Calculated properties

Task: estimate the GGA-PBEsol result for NbCuRhAl (P4mm).
Answer: Debye temperature from elastic wave velocities 455.1 K

Task: estimate the r²SCAN result for Y6Cd2AlIn3 (I4mm).
Answer: computed bandgap 0.00 eV

Task: estimate the rVV10 result for Zr<sub>3</sub>S<sub>2</sub>Se<sub>4</sub> (R3) (uniaxial strain ∥ [0001]: -1%).
Answer: computed bandgap 0.41 eV

Task: estimate the GGA-PBEsol result for LiLa<sub>2</sub>AuO<sub>2</sub>Se<sub>2</sub> (P-4m2) (+2.4% isotropic strain within the (001) plane).
Answer: volume per atom 19.0 Å^3/atom

Q: What does r²SCAN give for TiMnRhSn (F-43m) (constrained to the TiMnCoSn lattice)?
A: The ⟨d<sub>NN</sub>⟩ is 2.608 Å and the average nearest-neighbor distance at the 8-coordinate Rh site is 2.608 Å.

Task: estimate the r2SCAN+rVV10 result for NaCuHgSnSe<sub>4</sub> (I-4) (+2.4% isotropic strain within the (110) plane) (remark: doubtful: the gap is so narrow that the bands may be crossed or inverted).
Answer: computed smallest valence-to-conduction band gap at the same k-point 0.047 eV

Task: estimate the MS-PBEl result for ordered Mg<sub>0.5</sub>Zn<sub>0.5</sub>Sc (Fm-3m).
Answer: ΔH<sub>f</sub> -0.17 eV atom⁻¹

Task: estimate the GGA-PBEsol result for CdSc<sub>3</sub>Ag<sub>2</sub> (P4/mmm).
Answer: volume per atom 20.0 Å^3/atom

Task: estimate the PET-MAD-S 1.6 (machine-learned potential) result for Au4InSn3 (Pmm2).
Answer: B<sub>0</sub> 78 GPa

Q: What does r²SCAN give for NiZnAl (P42/mmc)?
A: The c-axis resistivity scaling figure of merit (ρ<sub>0λ</sub>) is 13.50 10⁻¹⁶ Ω m².

Task: estimate the CHGNet 0.3.0 (machine-learned potential) result for ordered Zr<sub>0.5</sub>Hf<sub>0.5</sub>C (R3m).
Answer: volume per atom 16.2 Å^3/atom

Q: What does evGW0@PBEsol give for SrLa<sub>2</sub>O<sub>2</sub>F<sub>4</sub> (I4/mmm)?
A: The computed smallest valence-to-conduction band gap at the same k-point is 5.658 eV.

Task: estimate the HSE result for FeAlO4 (P21/c) (remark: not the ground state).
Answer: total magnetic moment per atom 0.50 μB per atom

Q: What does GGA-PBEsol give for K<sub>2</sub>HSI (P2<sub>1</sub>/m)?
A: The ε(0) is 6.6.

Q: What does SOGGA give for ZrTiCl<sub>4</sub>F<sub>2</sub> (I4/mmm)?
A: The average DOS within approximately ±0.4 eV of the Fermi level is 0.474 states/eV per atom, the spin polarisation in the vicinity of the Fermi level is 67.05 % and the maximum spin magnetic moment on a single atom is 1.310 μB.

Q: What does LDA give for CaRhSn<sub>3</sub> (I4mm)?
A: The ΔH<sub>f</sub> is -0.52 eV atom⁻¹.